We ran DD-PBE0 on HSE06 geometries on Mg replacing Al (Mg_Al) in theta-Al₂O₃ (charge +1, spin 1, on the Al site with 6 O at a mean 1.93 Å, about Cs symmetry, nucleus: O with 2 Al at 1.83 to 1.97 Å and 1 Mg at 2.11 Å, with the most spin, mean of 2 alike) and found that its isotropic part of the ¹⁷O hyperfine tensor is -29.2 MHz, its ¹⁷O dipolar hyperfine coupling T (A∥ = a_iso + 2T) is -64.8 MHz, its ¹⁷O quadrupole coupling constant is -14.9 MHz and its Voronoi atomic spin population ρ is 0.864 electrons.
When a defect pair of Lu replacing Hf and Lu replacing Hf (Lu_Hf–Lu_Hf) in m-HfO₂ (charge -1, spin 1/2, about C1 symmetry, nucleus: O with 2 Hf at 2.00 to 2.12 Å and 1 Lu at 2.15 Å, 2.85 Å from the atom with the most spin) is calculated with PBEsol on HSE06 geometries (remark: this charge is never the stable one), the isotropic part of the ¹⁷O hyperfine tensor is -6.55 MHz, the ¹⁷O dipolar hyperfine coupling T (A∥ = a_iso + 2T) is -9.55 MHz, the ¹⁷O quadrupole coupling constant is -1.23 MHz and the Voronoi atomic spin population ρ is 0.061 electrons.